* clean Cu(111), reaction F* + SiMe3* → SiMe3F (ligand's removal by a reducing agent's fragment; following SiMe3F → SiMe3* + F*; the grafted Si is bonded to three Cu of the surface), 0.88 nm² surface cell: r2SCAN+rVV10 d(Si–F) at the TS (bond formed) 2.00 Å, TS bond length r(Si–Cu), shortest of 3 bonds broken in the reaction 2.65 Å, TS bond length r(Si–Cu), longest of 3 bonds broken in the reaction 3.81 Å, TS bond length r(F–Cu), shortest of 3 bonds broken in the reaction 2.12 Å, TS bond length r(F–Cu), longest of 3 bonds broken in the reaction 3.04 Å, minimum possible magnitude of the imaginary frequency at the saddle point 185 cm^-1
* amorphous Si3N4 terminated with 4.3 F atoms and 4.3 NH groups per nm², etch step (*N)2(*NH)SiF + HF(g) + H2O(g) → (*N)(*NH)SiF2 + *NH + H2O(g) (HF breaking the Si-N back bond (to *N), with H2O as the proton's relay), fourfold-coordinated Si, initially 1.59 Å from F and 1.69/1.80/1.84 Å from its N neighbors, 1.80 Å bond dissociates, 1.16 nm² simulation cell: r2SCAN+rVV10 (remark: one patch of a glass that a learned potential made; one site of one small amorphous model; the surface is metastable, as it has a lower form) Si-F distance at the transition state (a bond that the reaction forms) 1.77 Å, O-H distance at the transition state (a bond that the reaction forms) 1.01 Å, N-H distance at the transition state (a bond that the reaction forms) 1.55 Å, scissile F–H bond length in the transition structure 1.50 Å, scissile O–H bond length in the transition structure 1.09 Å, scissile Si–N bond length in the transition structure 1.91 Å
* Si(110), with one H on each top Si atom, etch step (*Si)(*SiH)2Si• + CH2F2(g) → (*Si)(*SiH)2SiF + CH2F(g) (the dangling bond taking F from CH2F2), 1.25 nm² cell: r2SCAN+rVV10 Si-F distance at the transition state (a bond that the reaction forms) 2.03 Å, scissile F–C bond length in the transition structure 1.70 Å, lower limit on the imaginary-mode frequency ν_i at the saddle point 710 cm^-1